- Na2Co3PdO6 [C2/m]: PBE+U calculated gap between occupied and unoccupied bands at the sampled k-points (may overestimate the band gap, reported as 0 below 0.1 eV) 1.06 eV
- Ti5CoSb3 [P63/mcm]: DFT-PBE calculated gap between occupied and unoccupied bands at the sampled k-points (may overestimate the band gap, reported as 0 below 0.1 eV) 0.00 eV
- silver thallium chromium fluoride AgTl2CrF6 [Fm-3m]: DFT (r2SCAN) calculated gap between occupied and unoccupied bands at the sampled k-points (may overestimate the band gap, reported as 0 below 0.1 eV) 2.47 eV
- Y8MnGa3 [P63mc]: DFT-PBE calculated gap between occupied and unoccupied bands at the sampled k-points (may overestimate the band gap, reported as 0 below 0.1 eV) 0.00 eV